Simulation summary

compound; space group; system; method; remark; result
cubic RuSi (ruthenium silicide); No. 221; solute Sb atoms, chemical-potential range limited by precipitation of the pure elements or by vacancies forming spontaneously, without other compounds as competing phases; r²SCAN; "this method missed its lab check; may not be converged with the cell's size; this route is in doubt"; "activation energy for Ru-vacancy-mediated diffusion at equilibrium under Ru-rich conditions, referenced to the most stable site 6.87 eV; equilibrium Ea for Ru-vacancy-assisted diffusion from the ground-state site, Si-rich 6.06 eV"
InGaZnO4; P2/m; Mg on Zn's site next to a vacancy of In, with its cations ordered, on the In site with 6 O neighbours at a mean 2.19 Å, net spin 2 μB at charge -1 and 1 μB at charge -2; HISS; "the same atoms are lower as another defect; such values missed their lab check"; FWHM at 0 K of the luminescence from electron capture by a centre of charge -1 0.53 eV
an O vacancy holding one H in amorphous In-Ga oxide (In:Ga = 1:2); -; mean over 3 sites with 1 In + 3 Ga around the site; HSE; "a learned potential made the glass; not checked against measurements; the RPA puts such levels lower in energy; some of its traps are shallow in r2SCAN, and may ionise in a larger cell; at some sites another trap is over 1 eV lower"; "Ec − ε(+1/−1) -0.69 eV; EC − ε(+1/-1) after any downhill hop in each charge state -0.69 eV"
reaction Co(tmeda)* → Co* + tmeda* on Co/Si-terminated CoSi2(110); -; tmeda: tetramethylethylenediamine; rev-vdW-DF2; this method puts whole depositions too far uphill; reaction energy for separately adsorbed reactants and products -0.55 eV